{"formula": "GaLa2Si", "sg": "P2_1/m", "xc": "DFT (r2SCAN)", "crystallographic density Dx [g/cm3]": 5.78, "ΔE vs. competing phases [meV atom⁻¹]": -16, "cohesive energy [eV per atom]": 4.63, "N(EF) [per eV per atom]": 0.46}
{"formula": "fluorite-type cobalt(II) fluoride", "xc": "r²SCAN+U", "magnetic moment per atom [μ_B/atom]": 0.00}
{"formula": "Mo3GaC2", "sg": "P63/mmc", "xc": "DFT (r2SCAN)", "crystallographic density Dx [g/cm3]": 8.74, "ΔE vs. competing phases [meV atom⁻¹]": 61, "N(EF) [per eV per atom]": 0.47}
{"formula": "Hg2ScSn", "sg": "P4/mmm", "xc": "r²SCAN+rVV10", "direction-averaged CLTE at 300 K (full QHA with r2SCAN) [ppm/°C]": 26.8, "absolute ratio of negative- to positive-Grüneisen mode contributions to thermal expansion at 300 K, calculated with r²SCAN [%]": 0.00}
{"formula": "Al12B36Ga25", "sg": "P-1", "case": "non-spin-polarized", "xc": "DFT (r2SCAN)", "heat of formation [eV per atom]": 0.05}
{"formula": "Sr3Y2P4", "sg": "C2/m", "xc": "DFT (r2SCAN)", "heat of formation [eV per atom]": -1.48}
{"formula": "Cu3GaMn6", "sg": "P4mm", "xc": "DFT (r2SCAN)", "crystallographic density Dx [g/cm3]": 7.23, "ΔE vs. competing phases [meV atom⁻¹]": 39, "cohesive energy [eV per atom]": 3.50, "N(EF) [per eV per atom]": 0.25}
{"formula": "Mn11Nb4V3", "sg": "P4/mmm", "xc": "DFT (r2SCAN)", "average volume per atom [Å³ per atom]": 14.9}
{"formula": "(11-2) Sb2SnV3 surface", "sg": "P2_1/m", "xc": "DFT (r2SCAN)", "work function [eV]": 4.46}
{"formula": "CaO5Sc2Sr", "sg": "P2_1/m", "xc": "DFT (r2SCAN)", "calculated E_gap [eV]": 3.09}
{"formula": "SrC3", "sg": "Immm", "xc": "r²SCAN+rVV10", "heat of formation [eV per atom]": 0.06}
{"formula": "F6NbSn", "sg": "Cmce", "xc": "HSE06+D3", "heat of formation [eV per atom]": -2.79}